When ScZnIn2 (space group Ama2) is calculated with r²SCAN, the volume is 20.6 Å³ per atom.

We ran r²SCAN on NaCoIO6 (space group P312) and found that its sizes of spin moments (with spin-orbit coupling, Co) is 0.74 μB and its net spin moment (with spin-orbit coupling) is 1.00 μB per formula unit.